Computed values

formula & symmetry & method & remark & E$_{mix}$ (ref. BaMgBi$_2$ and CaMgBi$_2$, both P4/nmm) [meV per atom] \\
\hline
BaCaMg2Bi4 & Imma & LDA & doubtful: it includes the strain energy of another functional's geometry & 17.43 \\